Computed values

At the TASK level, interstitial carbon near the interface between nitrided SiO₂ and 4H-SiC(11-20) (2.3 Å into the 4H-SiC from interface 2, bonded to 1 C + 1 N + 1 Si at charge +2, bonded to 4 Si at charge -1) (remark: one site in one model; the defect moves or rebonds away from this site; the same calculation in HSE06 missed its lab check) shows an E_t − E_v (+1/0), 4H-SiC of 0.89 eV.